| Formula | Space group | System | Method | Remark | Result |
|---|---|---|---|---|---|
| ZrRh5Si | P4/mmm | Ag_{Rh} center (11-fold site), 1 out of 20 | DFT-PBEsol | - | ΔE_sub 0.73 eV |
| RuIr4(110) slab | I4/m | 8.5 Å thick | optB88-vdW | - | DOS near EF (about ±0.2 eV) 1.246 states/eV per atom |
| Zr4CuGa | I422 | neutral Ga-on-Zr antisite, 24-atom cell | DFT-PBEsol | - | DOS near EF (about ±0.4 eV) 0.966 states/eV per atom |
| Mg2Y2Cu | Ibam | (100) surface, 9.5 Å film | DFT-r2SCAN | - | mean NN distance 2.801 Å; vertical distance between the film's topmost and bottommost nuclei 8.325 Å; minimum nearest-neighbour distance 2.570 Å |
| Sc6RuTe2 | P31m | P_{Te} center, 1 out of 6 | DFT-r2SCAN | - | DOS near EF (about ±0.4 eV) 0.840 states/eV per atom |
| LaRhNiSnAs | P4/nmm | neutral B_{i} center, 30-atom simulation cell | DFT-r2SCAN | - | DOS near EF (about ±0.4 eV) 0.555 states/eV per atom |
| NaLuO2 | R-3m | - | DFT-HSE06 | doubtful: it includes the strain energy of another functional's geometry | enthalpy of formation -2.92 eV atom⁻¹ |
| InAl4AsSb3P | Cm | - | r2SCAN+D3(BJ) | - | conduction-band effective mass 0.39 m_0 |
| SiC2N4 | Pn-3m | Cl_{N} center, 1 out of 16 | DFT-HSE06 | - | average distance from the dopant site to its nearest neighbor 2.014 Å |
| ZrCoCu2(100) slab | I4/mmm | 7.2 Å thick | DFT (LDA) | - | DOS near EF (about ±0.2 eV) 0.752 states/eV per atom |
| Zr5Se2S2 | C2/m | - | DFT-r2SCAN | - | average volume per atom 21.3 Å^3/atom |
| PtNi2Ag3O6 | C2/m | neutral Ag vacancy (site 1 of 2), 36-atom cell, from the pure elements | r2SCAN+rVV10 | doubtful: it includes the strain energy of another functional's geometry | E_f 0.94 eV |